Calculated properties

Calculations on the Nb-Mo-Ag-Al compound Nb3Mo3AgAl [Pmm2, no. 25] with r²SCAN yield a density of states N(E) averaged over approximately EF ± 0.2 eV of 1.017 states/eV per atom.